Q: What does r2SCAN give for Hf3Fe2Ni (I4/mmm) (I4/mmm order with 67% unlike pairs)?
A: The atomic volume is 15.4 Å³/atom.